Simulation summary

reaction Ru(EtCp)(dmpd)* → Ru(CH3C(CH)CHC(CH2)CH3)(EtCp)* + H* on Ru(0001) precovered with 7.5 CO per nm², 1.59 nm² cell, dmpd: 2,4-dimethylpentadienyl; optB88-vdW//rev-vdW-DF2 (remark: the same calculation in rev-vdW-DF2 missed its lab check on clean surfaces' barriers; any barrier to entering the layer is left out); energy of the transition state relative to the gas-phase reactant -1.18 eV
reaction Ni(dmap)2* → Ni(CH3N(CH3)CH2C(CH3)O)(dmap)* + H* on Al/Ni-terminated NiAl(110) precovered with 4.9 Al(CH3) per nm², 1.64 nm² cell, dmap: 1-dimethylamino-2-propoxide; RPBE//rev-vdW-DF2 (remark: the barrier may be too high, as the path starts above the reactants' lowest state; any barrier to entering the layer is left out; the top lies below the separated reactants or products); energy of the transition state relative to the gas-phase reactant 2.83 eV
elementary step N2H4* → NH2NH* + H* on PF3-covered Mo(110) with 3.6 preadsorbed PF3 per nm², 1.12 nm² cell; rev-vdW-DF2 (remark: this method missed its lab check on clean surfaces' barriers; the barrier may be too high, as the path starts above the reactants' lowest state; any barrier to entering the layer is left out); energy of the transition state relative to the gas-phase reactant -1.50 eV
reaction Al(iPr-amd)(C2H5)2* → Al(iPr-amd)(C2H5)* + C2H5* on Al/Cu-terminated θ-CuAl2(101), iPr-amd: N,N'-diisopropylacetamidinate; RPBE//rev-vdW-DF2; energy of the transition state relative to the gas-phase reactant 1.47 eV
elementary step NH3* → NH2* + H* on PF3-covered Rh(111) with 3.0 preadsorbed PF3 per nm², 1.01 nm² cell; RPBE//rev-vdW-DF2 (remark: any barrier to entering the layer is left out); energy of the transition state relative to the gas-phase reactant 0.88 eV
reaction NiCp(NO)* → Ni(cyclo[CCHCHCHCH])(NO)* + H* on Si-terminated NiSi2(111) precovered with 5.2 I per nm², 1.15 nm² cell; rev-vdW-DF2 (remark: this method missed its lab check on clean surfaces' barriers); energy of the transition state relative to the gas-phase reactant 0.57 eV
reaction IrCp(CO)2* → Ir(cyclo[CCHCHCHCH])(CO)2* + H* on Ir(100); r2SCAN+rVV10//rev-vdW-DF2 (remark: the same calculation in rev-vdW-DF2 missed its lab check; it probably has a faster way to split); energy of the transition state relative to the gas-phase reactant -4.68 eV
HCOOH(ads) → COOH(ads) + H(ads) on the Co(0001) surface; optB88-vdW//rev-vdW-DF2 (remark: the same calculation in rev-vdW-DF2 missed its lab check; the barrier may be far too high, as the path may not begin at the reactant's lowest pose; the saddle is mainly another motion than the bond's breaking); energy of the transition state relative to the gas-phase reactant -0.25 eV
elementary step MoCl5* → MoCl4* + Cl* on Si-terminated MoSi2(112) (tetragonal phase) at an initial Cl* coverage of 6.5 nm⁻², 1.24 nm² cell; RPBE//rev-vdW-DF2 (remark: the barrier may be far too high, as the path may not begin at the reactant's lowest pose; the saddle has no imaginary mode on a rigid slab; the surface itself rearranges; the layer rearranges into a higher form than its reference, and a lower one may exist; may include a further rebuilding of the surface; the saddle is mainly another motion than the bond's breaking; further bonds break past the saddle); energy of the transition state relative to the gas-phase reactant 3.73 eV
SiH2Cl2(ads) → SiH2Cl(ads) + Cl(ads) over EtCp-precovered (1.9 per nm²) Ni/Si-terminated NiSi(111), 1.54 nm² cell; r2SCAN+rVV10//rev-vdW-DF2 (remark: the same calculation in rev-vdW-DF2 missed its lab check on clean surfaces' barriers; any barrier to entering the layer is left out; only an estimate, as no saddle converged; the top lies below the separated reactants or products); energy of the transition state relative to the gas-phase reactant -0.52 eV
the reaction Co(iPr-amd)2* → Co(CH3CH(CH2)NC(CH3)NCH(CH3)CH3)(iPr-amd)* + H* on Co/Si-terminated CoSi(100) precovered with 5.1 Cl per nm², 1.56 nm² cell, iPr-amd: N,N'-diisopropylacetamidinate; RPBE//rev-vdW-DF2 (remark: the surface itself rearranges; the layer rearranges into a higher form than its reference, and a lower one may exist; may be bound too weakly, as this method favours another spin); energy of the transition state relative to the gas-phase reactant 5.63 eV
elementary step Al(CH3)2F* + * → Al(CH3)F* + CH3* on Pt(111); rev-vdW-DF2 (remark: this method missed its lab check; further bonds break past the saddle); energy of the transition state relative to the gas-phase reactant -2.30 eV
Si3H8* → SiH3SiH2* + SiH3* on Br-precovered, Si-terminated TaSi2(10-12) (7.9 Br/nm²), 1.53 nm² cell; rev-vdW-DF2 (remark: this method missed its lab check on clean surfaces' barriers; the layer has a lower arrangement that the search missed; the surface itself rearranges; the layer rearranges into a higher form than its reference, and a lower one may exist; may include a further rebuilding of the surface; only an estimate, as no saddle converged); energy of the transition state relative to the gas-phase reactant 2.18 eV
the reaction SiH2Cl2* → SiHCl2* + H* on Si-terminated CoSi2(111) precovered with 3.4 acac per nm², 1.49 nm² cell, acac: acetylacetonate; optB88-vdW//rev-vdW-DF2 (remark: the same calculation in rev-vdW-DF2 missed its lab check on clean surfaces' barriers; the layer has a lower arrangement that the search missed; the surface itself rearranges; counts from the reactant's rearranged layer; the top may be too high, as its layer is in a higher form than the reactant's); energy of the transition state relative to the gas-phase reactant 0.29 eV
reaction Ti(CH3)Cl3* → Ti(CH2)Cl3* + H* on Al-terminated γ-TiAl(110) precovered with 3.7 CH3CH(CH2)CH3 per nm², 1.37 nm² cell; r2SCAN+rVV10//rev-vdW-DF2 (remark: the same calculation in rev-vdW-DF2 missed its lab check on clean surfaces' barriers; the barrier may be too high, as the path starts above the reactants' lowest state; the surface itself rearranges; the layer rearranges into a higher form than its reference, and a lower one may exist; may include a further rebuilding of the surface; any barrier to entering the layer is left out; the slab's lower magnetic state isn't used); energy of the transition state relative to the gas-phase reactant 0.06 eV
SiFI3(ads) → SiFI2(ads) + I(ads) on Si-terminated Mo5Si3(110); RPBE//rev-vdW-DF2; energy of the transition state relative to the gas-phase reactant 0.51 eV
reaction SiH3CH3* → CH3* + SiH3* on Si-terminated C54-TiSi2(111) precovered with 4.4 CH3CH(CH3)O per nm², 1.36 nm² cell; RPBE//rev-vdW-DF2 (remark: the layer has a lower arrangement that the search missed; the surface itself rearranges; counts from the reactant's rearranged layer; the top may be too high, as its layer is in a higher form than the reactant's; the search may have missed a lower arrangement of the layer); energy of the transition state relative to the gas-phase reactant 2.63 eV
AlI3* dissociation to AlI2* and I* on the Al/Co-terminated CoAl(110) surface at a preadsorbed Cl coverage of 6.6 nm⁻², 0.91 nm² cell; rev-vdW-DF2 (remark: this method missed its lab check on clean surfaces' barriers; the saddle has no imaginary mode on a rigid slab; the layer rearranges into a higher form than its reference, and a lower one may exist; any barrier to entering the layer is left out); energy of the transition state relative to the gas-phase reactant -0.72 eV
the reaction SiBrCl3* → SiBrCl2* + Cl* on Si-terminated HfSi(210) (axes b < c < a); RPBE//rev-vdW-DF2; energy of the transition state relative to the gas-phase reactant 0.65 eV
reaction Pt(CH3)2(CO)2* → Pt(CH2)(CH3)(CO)2* + H* on Si-terminated PtSi(011) (axes b < a < c) precovered with 3.8 CH3 per nm², 1.58 nm² cell; RPBE//rev-vdW-DF2; energy of the transition state relative to the gas-phase reactant 1.59 eV; energy of the transition state less that on the clean surface, both relative to the gas 0.97 eV
decomposition of ScBr3* to ScBr2* + Br* on the Al/Sc termination of Al3Sc(111) in the presence of preadsorbed aluminum (16.4 atoms/nm²), 1.16 nm² cell; optB88-vdW//rev-vdW-DF2 (remark: the same calculation in rev-vdW-DF2 missed its lab check on clean surfaces' barriers; the barrier may be too high, as the path starts above the reactants' lowest state); energy of the transition state relative to the gas-phase reactant -1.93 eV; energy of the transition state less that on the clean surface, both relative to the gas 0.55 eV
elementary step HCN* → CH* + N* on Si-terminated WSi2(112) (tetragonal phase) at an initial N* coverage of 12.1 nm⁻², 1.24 nm² cell; rev-vdW-DF2 (remark: this method missed its lab check on clean surfaces' barriers; the layer has a lower arrangement that the search missed; the barrier may be too high, as the path starts above the reactants' lowest state; the saddle has no imaginary mode on a rigid slab; the surface itself rearranges; counts from the reactant's rearranged layer; the top may be too high, as its layer is in a higher form than the reactant's; may include a further rebuilding of the surface; a lower path, on which other bonds change too, may exist; the barrier may be too low, as DFT didn't follow the whole path; any barrier to entering the layer is left out); energy of the transition state relative to the gas-phase reactant -0.28 eV